DFT results

Q: What does harmonic transition-state theory on r2SCAN+rVV10//rev-vdW-DF2 give for the reaction Rh(EtCp)(cod)* → Rh(cyclo[CH2CH2CHCHCH2CHCHCH])(EtCp)* + H* on Rh(111) precovered with 5.7 CO per nm² (1.57 nm² cell, cod: 1,5-cyclooctadiene) (remark: the same calculation in rev-vdW-DF2 missed its lab check on clean surfaces' barriers; the barrier may be too high, as the path starts above the reactants' lowest state; the slab's lower magnetic state isn't used; may be too fast, as any rise to the separated fragments isn't counted)?
A: The decadic logarithm of the forward rate coefficient in s⁻¹ at 200 °C is 4.2, the decadic logarithm of the forward rate coefficient in s⁻¹ at 300 °C is 5.8 and the decadic logarithm of the forward rate coefficient in s⁻¹ at 400 °C is 7.0.

Task: estimate the harmonic transition-state theory on r2SCAN+rVV10//rev-vdW-DF2 result for the reaction Zn(C2H5)2* + WCl6* → Zn(C2H5)2Cl* + WCl5* on W(110) (remark: the same calculation in rev-vdW-DF2 missed its lab check on barriers; only an estimate, as no saddle converged).
Answer: log10 of the site-normalized forward rate constant in s⁻¹ at unit coverages, 200 °C 4.6, log10 of the site-normalized forward rate constant in s⁻¹ at unit coverages, 300 °C 5.9 and log10 of the site-normalized forward rate constant in s⁻¹ at unit coverages, 400 °C 6.9